Calculated properties

HSE run on TaW₃Mo₄ (space group Pmmm), lattice parameters set to TaV₃Mo₄ values finished: calculated E_gap = 0.0 eV
DD-RSH-CAM run on CsKTe (space group F-43m) finished: calculated E_gap = 3.6 eV
HSE run on KMgZnBO₃Br₂ (space group R3) finished: calculated E_gap = 5.5 eV
DSH+SOC run on XeF2 (space group I4/mmm), at 6 GPa finished: calculated E_gap = 5.5 eV
HSE run on VIrPd (space group P6₃/mmc) finished: calculated E_gap = 0.0 eV
mTASK run on Cs₂CaMgAs₂ (space group P-4m2) finished: calculated E_gap = 3.4 eV
WC run on BaCdSn₂Te₄ (space group P2/m) finished: calculated E_gap = 0.0 eV
HSE run on InAlSe₃ (space group R3c) finished: calculated E_gap = 1.0 eV
PBEsol+DMFT run on NiAl₄Sn (space group P4/mmm) finished: calculated E_gap = 0.0 eV
HSE run on Cd5OSe4 (space group I-4m2), on the lattice of Cd5OS4 finished: calculated E_gap = 1.4 eV
HSE12s run on Mo₂SnN (space group R3m) finished: calculated E_gap = 0.0 eV
HSEsol run on HfNb (space group P21/m) finished: calculated E_gap = 0.0 eV [measured: HfNb (phase not stated): band gap = 0 eV (a metal, no gap)]
r²SCAN run on Sc₂GaN₃ (space group Immm) finished: calculated E_gap = 1.3 eV
MN12-L run on HfSHBr (space group R3m) finished: calculated E_gap = 2.8 eV
HSE run on Ta3MoO6 (space group R3) finished: calculated E_gap = 0.0 eV
HSE run on Mo₄N₃ (space group Cmmm) finished: calculated E_gap = 0.0 eV